First-principles data

- Be2CON2 (Fmm2, no. 42): r2SCAN+rVV10 formation energy -1.41 eV/atom
- zeolite Li-ABW (LiAlSiO4·H2O): r2SCAN+rVV10 formation energy -2.46 eV/atom
- SrTiO (P4/nmm, no. 129): DFT-r2SCAN formation energy -1.81 eV/atom
- β-SeO2: r2SCAN+rVV10 formation energy -0.75 eV/atom [experimental value: SeO2 (P42/mbc): formation enthalpy -56.36 kcal/mol (291 K)]
- PbSn6GeS8 (R3, no. 146), no spin: r2SCAN+rVV10 formation energy -0.46 eV/atom
- RbNaCoMnSe3 (P-1): DFT-r2SCAN formation energy -0.96 eV/atom
- Cu2SeO6 (P-1): r2SCAN+U formation energy -0.68 eV/atom
- BaAgP (P-6m2): HSEsol formation energy -0.84 eV/atom
- LiSm2YTe5 (P2/c): DFT-r2SCAN formation energy -1.63 eV/atom
- Fe3V2O8 (Cmce, no. 64): r2SCAN+U formation energy -2.03 eV/atom
- YTi2O5 (Cc, no. 9): r2SCAN+U formation energy -3.42 eV/atom
- SnGe5Si (P21, no. 4): DFT-r2SCAN formation energy 0.04 eV/atom
- SrGaS3 (P21/c, no. 14): DFT-r2SCAN formation energy -1.39 eV/atom
- RaAu2S2 (I41/amd, no. 141): DFT-r2SCAN formation energy -1.06 eV/atom
- ZrTi2N4 (C2/c, no. 15): DFT-r2SCAN formation energy -1.65 eV/atom
- Ba3N2 (R-3c, no. 167): DFT-r2SCAN formation energy -0.50 eV/atom [experimental value: Ba3N2 (phase not stated): formation enthalpy -364 kJ/mol (298 K)]
- Ge2N (I-4, no. 82): DFT-r2SCAN formation energy 0.07 eV/atom
- Sr2Fe3O6Te (I4/mmm, no. 139): DFT-HSE06 formation energy -2.04 eV/atom
- Y8Si (Cmcm, no. 63): DFT-r2SCAN formation energy -0.17 eV/atom
- Gd2NbO5 (C2/m): DFT-r2SCAN formation energy -3.44 eV/atom
- TiSnSi (Cmcm, no. 63): DFT-r2SCAN formation energy -0.43 eV/atom
- MnFe2Pd (P4mm): DFT-r2SCAN formation energy -0.14 eV/atom
- BaNiN (P42/mmc): DFT-r2SCAN formation energy -0.52 eV/atom
- Li2C2O4·8H2O (P-1, no. 2): DFT-r2SCAN formation energy -1.18 eV/atom